First-principles data

## monoclinic Mg3CdRh4Ge2 [Cm]
PET-OMat-S (machine-learned potential) results
remark: doubtful: the cell and its end members may not have kept one structure
mixing energy relative to Mg2Rh2Ge and Cd2Rh2Ge in the Immm structure: 0.123 meV/atom